{"compound": "triclinic Sc₁₆O₂₁", "space_group": "P1̄", "method": "DFT-r2SCAN", "formation energy per atom [eV/atom]": -3.60}
{"compound": "monoclinic Cs₃Na₂TaO₅", "space_group": "C2/c", "method": "an optimally tuned hybrid (PBE-based, with a spin-orbit correction)", "computed direct–fundamental bandgap difference (optimally tuned hybrid functional) [eV]": 0.05}